{"compound": "B4 Cr1 Ni2", "space_group": "#71", "method": "r2SCAN meta-GGA", "volumetric mass density [g/cc]": 6.43, "E_compound − E_competing phases [meV per atom]": 11, "cohesive energy [eV atom⁻¹]": 5.66, "D(EF) [per eV per atom]": 0.33}
{"compound": "As1 In1 Y2", "space_group": "#166", "system": "spin polarisation off", "method": "r2SCAN meta-GGA", "volumetric mass density [g/cc]": 5.58, "cohesive energy [eV atom⁻¹]": 4.50, "D(EF) [per eV per atom]": 0.405}
{"compound": "B2 Lu1 Ru3", "space_group": "#191", "method": "r2SCAN meta-GGA", "volumetric mass density [g/cc]": 10.75, "D(EF) [per eV per atom]": 0.57}
{"compound": "Cl6 Tc1 W1", "space_group": "#12", "method": "r²SCAN+U+rVV10", "volumetric mass density [g/cc]": 4.37, "E_compound − E_competing phases [meV per atom]": 17}